Calculated properties

PET-OMAD-S (machine-learned potential) gives TaTi3CN (Imm2) a formation energy per atom of -1.03 eV per atom.

r2SCAN meta-GGA gives CaInSn4 (C2/m) (remark: doubtful: it relaxed to a cell whose proportions differ from the given one's by over 8%) a V/N of 28.0 A^3/atom.

r2SCAN meta-GGA gives K<sub>3</sub>ScNb<sub>2</sub>O<sub>8</sub> (P-3m1) (fixed K<sub>3</sub>LuNb<sub>2</sub>O<sub>8</sub> cell) an average nearest-neighbor distance ⟨d<sub>NN</sub>⟩ of 2.050 Å and an average of the 6 shortest interatomic distances from the Sc site of 2.140 Å.

HSE06 hybrid DFT predicts that Na<sub>3</sub>VS<sub>3</sub>Se (R3m) (fixed Ag<sub>3</sub>VS<sub>3</sub>Se cell) has a calculated direct gap E<sub>g</sub>,dir of 3.059 eV.